Computed values

PET-OMat-S (machine-learned potential) predicts that tungsten monophosphide (space group P6̄m2, #187) (in the NbP lattice) (remark: without LO-TO splitting) has a top optical phonon of 333 cm⁻¹.